Simulation summary

Crystal & Space group & Case & Method & Remark & Result \\
\hline
SrCaIrSi & R3m & - & r²SCAN+rVV10 & - & ΔH$_{f}$ -0.61 eV per atom \\
cuprite Cu$_{2}$O & - & Be$_{i}$ migration, 2+ charge state & hybrid DFT (HSE06) & In r2SCAN a form with the displaced host atom further from the guest, or the host further rearranged, lies up to 0.1 eV below the lowest compact form; The lowest form's or the saddle's largest moves, in the smaller cell and then in HSE06, add up to over 0.8 Å, so HSE06's value is less sure & migration barrier in all three dimensions 0.39 eV \\